DFT results

Compound  Space group  System  Functional  Remark  Result  measured
SnPt2S6  -  sheet  HSE06 hybrid DFT  -  ionization energy 6.8 eV  -
YPb₃  Pm3̄m  same cell size and shape as CaPb₃  PET-OMat-S (machine-learned potential)  -  lowest optical-branch frequency at the BZ center (negative for an imaginary mode) 56.63 cm^-1  -
CdZnSSe  P3m1  +2% biaxial strain in the (0001) plane, other dimensions held  Stillinger-Weber (force field)  without LO-TO splitting  top zone-centre optical mode 407 cm^-1  -
SnPt₃Se₈  -  atomically thin sheet  DFT-LDA  -  CBM depth below vacuum 4.9 eV  -
WSiC₂  P6₃mc  -  r2SCAN+rVV10+SOC  -  volume per atom 12 Å^3/atom  -
Pb₃S₂Te  I4/mmm  -  GGA-PBE  -  volume per atom 30 Å^3/atom  -
CdZnS₂  P3m1  -  MACE-MPA-0 (machine-learned potential)  without LO-TO splitting  top zone-centre optical mode 304 cm^-1  -
Hf₃TiN₂  Amm2  ε_[001] = -1.2%, uniaxial  GGA-PBEsol  -  theoretical energy gap 0.0 eV  -
Ru₂RhAl₃  Pmmm  -  r2SCAN meta-GGA  doubtful: it includes the strain energy of another functional's geometry  formation energy from the elements -0.9 eV atom⁻¹  -
LaTiAl₂O₆  I4̄2m  P = 1.5 GPa  HSE06+D3(BJ)  -  net magnetic moment μ 0.1 μ_B/atom  -
Au₂In₃  C2/m  -  GGA-PBEsol  -  formation energy from the elements -0.1 eV atom⁻¹  -
NbPtSe₄  P2/m  -  GGA-PBE  doubtful: it includes the strain energy of another functional's geometry  formation energy from the elements -0.5 eV atom⁻¹  -
InCu₇O₄  C2/m  -  GGA-PBE  -  volume per atom 15 Å^3/atom  -
Fe₂SeTe  -  atomically thin sheet  DFT-LDA  doubtful  electron work function 4.6 eV  -
CaMg2AsBi  P3m1  -  GGA-PBEsol  -  formation energy from the elements -0.7 eV atom⁻¹  -
Ca₃Mg  Fm3̄m  -  GGA-PBE  -  length of lattice vector a 8.313 angstrom; mass density 1.671 g/cm3; average nearest-neighbor distance ⟨dNN⟩ 3.600 angstrom  -
Hf₃W₃Zr₂C₄  P3m1  -  GGA-PBE  doubtful: it includes the strain energy of another functional's geometry  formation energy from the elements -0.2 eV atom⁻¹  -
SnSiC₂  P3m1  same cell size and shape as PbSiC₂  GGA-PBE  -  theoretical energy gap 1.1 eV  -
GeSiO₄  Cmmm  +3% strain along the [010] axis, no transverse cell relaxation  rigid-ion Morse (force field)  -  total energy per atom referenced to zero strain 12.04 meV/atom; uniaxial stress (tension positive) 13.70 GPa  -
KAg₃Li₄S₄  P4̄3m  -  GGA-PBEsol  -  average electron effective mass 0.19 m_0  -
2H-SiC  -  ε_[11̄00] = +2.4%, uniaxial  GLLB-SC  -  theoretical energy gap 3.8 eV  unstrained SiC (2H, P63mc): band gap = 3.3 eV (298 K, indirect, approximate)
Al₃GaP₄  P4̄3m  -  DFT-LDA  -  theoretical energy gap 1.5 eV  -
Li₂CuSb  F4̄3m  under biaxial strain of +2% in the (001) plane  GW (G₀W₀@LDA)  -  theoretical energy gap 0.6 eV  -
Sr₂HfTiO₆  Amm2  under biaxial strain of +1.5% in the (001) plane  GGA-PBEsol  doubtful  directionally averaged hole effective mass (harmonic mean) 1.419 m_0  -
Hf₂Ti₂NbN₅  I4mm  -  PET-OMat-S (machine-learned potential)  -  bulk modulus B 261 GPa  -
Sn₂GeTe₃  P3̄m1  ε_[11̄00] = -1.2%, uniaxial  DFT-LDA  -  length of lattice vector a 4.239 angstrom; c lattice constant 10.79 angstrom; mass density 6.796 g/cm3; average nearest-neighbor distance ⟨dNN⟩ 3.016 angstrom; distance from tellurium to the closest atom in its first coordination shell 2.941 angstrom; d_max from Te to its first coordination shell 3.102 angstrom  -
Sb  -  sheet  PET-OMat-S (machine-learned potential)  -  average in-plane Young's modulus Y2D 27.65 N/m  -
KNiBO₃  P2₁2₁2₁  -  PBE+U  -  volume per atom 14 Å^3/atom  -
Cu₂Cr₂PAs  P4mm  -  GGA-PBEsol  -  N(E) within ~0.2 eV of EF 0.484 states/eV per atom; spin polarization near the Fermi level -0.84 %; maximum spin magnetic moment on a single atom 2.355 Bohr magnetons  -
InGaAl4Sb6  P3m1  -  GGA-PBEsol  doubtful: the gap is so narrow that the bands may be crossed or inverted  theoretical direct band gap 0.104 eV  -
V₃C₂F  P4̄m2  -  GGA-PBE  -  N(E) within ~0.2 eV of EF 0.838 states/eV per atom; spin polarization near the Fermi level 18.54 %; maximum spin magnetic moment on a single atom 0.654 Bohr magnetons  -
brookite TiO₂  -  under biaxial strain of -1.6% in the (010) plane  GGA-PBEsol  -  average electron effective mass 1.67 m_0  unstrained TiO2 (anatase, I41/amd): electron mass = 1 m_e (smallest effective mass, slightly oxygen-deficient)